r2SCAN+U+rVV10 predicts that CaMnBr4 (C2/m) has an average on-site plus induced spin moment μs per Mn of 5 μB.

DFT-r2SCAN gives Cu2Zn4Al (Cmmm) a real dielectric function ε1(633 nm) of -20 and an imaginary relative permittivity (2nk) at 633 nm of 34.